crystal & symmetry & functional & result \\
\hline
Ba2 Ge1 Ir2 & Immm, no. 71 & DFT-r2SCAN & volume per atom 24.9 Å³/atom \\
MgSnAs8 & C2221 & DFT-HSE06 & calculated band-gap energy 0.00 eV \\
Cu1 Nb1 O3 & R3c, no. 161 & r²SCAN+U with the gap of HSE06, with independent particles & extinction coefficient k of the film at 248 nm 0.62; real part of the film's complex refractive index at 248 nm 2.58 \\
As2 Cs1 Zn2 & I4/mmm, no. 139 & DFT-r2SCAN & mass density 5.35 g/cm^3; decomposition energy ΔE$_d$ (compound minus competing phases) 18 meV/atom; cohesive energy of the solid 2.32 eV/atom; N(E$_F$) 0.27 per eV per atom \\